* unsupported (001) nanosheet comprising 6 cationic layers of orthorhombic Pca21-HfO2, polar axis c, 1×2 cell, with 2 × (OH⁻ added on the positive face and H⁺ added on the negative face), doped with 1 Al for Hf and 1 F for O per 52 Å² cell, dopants in the outermost cation layer at the polarization's negative face: r2SCAN+rVV10 (remark: not checked against measurements) distance between the closest pair of Al and F atoms 3.67 Å, mean per-bond change in bond vector at large distances from the dopants 0.01 Å
* helium–krypton neutral-atom pair in isolation, lowest electronic state found, classical scattering, repulsive part of the potential, vs. center-of-mass energy: scalar-relativistic PBE0 (remark: the same calculation in r2SCAN missed its lab check on noble gases' repulsion below 80 eV) σ_m at 100 eV 1.64 Å², σ_m at 300 eV 0.764 Å², σ_m at 1000 eV 0.276 Å², σ_m at 3000 eV 0.0969 Å²